Calculated properties

LAK on r²SCAN geometries gives an In atom (bonded to 6 O; 3.92 Å from the defect) at an O vacancy (charge +2; the missing O was bonded to 1 In and 3 Zn; nearest metals Zn at 2.0 Å, In at 2.2 Å, Zn at 2.4 Å, Zn at 2.7 Å and Zn at 3.3 Å) in amorphous InGaZnO4 (a-InGaZnO4) (remark: such values missed their lab check, which had only other elements; a learned potential made the glass; includes a lasting rearrangement of the glass) a quadrupole coupling C_Q of ¹¹⁵In of -121 MHz.

LAK on r²SCAN geometries predicts that an In atom (bonded to 5 O; to 6 O without the defect; 2.60 Å from the defect) at interstitial H (charge -1; as H on metal; nearest metals Zn at 1.7 Å, In at 1.9 Å, In at 2.6 Å, Zn at 2.7 Å and In at 3.0 Å) in amorphous InGaZnO_x (In/Ga/Zn molar ratio 2/1/1) (remark: such values missed their lab check, which had only other elements; a learned potential made the glass; usually not the lowest form at this charge) has a quadrupole coupling C_Q of ¹¹⁵In of -257 MHz.

LAK on r²SCAN geometries predicts that an In atom (bonded to 5 O and 1 H; to 6 O without the defect; 2.25 Å from the defect) at an O vacancy holding one H (charge -1; as H on metal; the missing O was bonded to 3 In and 1 Ga; nearest metals Ga at 1.6 Å, In at 2.3 Å, In at 2.6 Å, In at 3.0 Å and In at 3.6 Å) in amorphous indium gallium oxide with an atomic In:Ga ratio of 3:1 (remark: such values missed their lab check, which had only other elements; a learned potential made the glass; it may ionize in a larger cell; metals trap two of the electrons, and in HSE06 such forms are almost never as stable as charge +1) has a quadrupole coupling C_Q of ¹¹⁵In of -291 MHz.

LAK on r²SCAN geometries gives an In atom (neighbours O at 2.08, 2.14, 2.16, 2.24, 2.26 and 2.29 Å; nearest metal Ga at 2.99 Å; 2.6 Å from the defect) at interstitial H (charge +1; as a hydroxyl; nearest metals In at 2.6 Å, In at 2.7 Å, In at 2.7 Å, Ga at 2.9 Å and In at 3.0 Å) in amorphous InGaZnO_x (In/Ga/Zn molar ratio 10/1/1) (remark: such values missed their lab check, which had only other elements; a learned potential made the glass) a quadrupole coupling C_Q of ¹¹⁵In of -257 MHz and a field-gradient asymmetry η of 0.53.

DFT (r2SCAN) predicts that an In atom (bonded to 4 O at 2.04 to 2.14 Å) in amorphous In2O3 (a-In2O3) (melt-quench model no. 3, without defects) (remark: such values missed their lab check, which had only other elements; a learned potential made the glass) has a quadrupole coupling C_Q of ¹¹⁵In of -207 MHz and a field-gradient asymmetry η of 0.61.

DFT (r2SCAN) gives an In atom (bonded to 5 O and 1 H; to 6 O without the defect; 1.84 Å from the defect) at an O vacancy holding one H (charge +1; as H on metal; the missing O was bonded to 2 In and 1 Zn; nearest metals In at 1.8 Å, Zn at 1.9 Å, In at 2.1 Å, In at 3.3 Å and Zn at 3.4 Å) in amorphous InGaZnO_x (In/Ga/Zn molar ratio 3/1/1) (remark: such values missed their lab check, which had only other elements; a learned potential made the glass; includes a lasting rearrangement of the glass) a quadrupole coupling C_Q of ¹¹⁵In of 154 MHz and a field-gradient asymmetry η of 0.42.